Simulation summary

When Bi2S3 (R-3c) (-0.8% uniaxial strain along [0001]) is calculated with r2SCAN, the frequency of the lowest Γ-point optical mode (negative values denote imaginary frequencies) is 39.11 1/cm.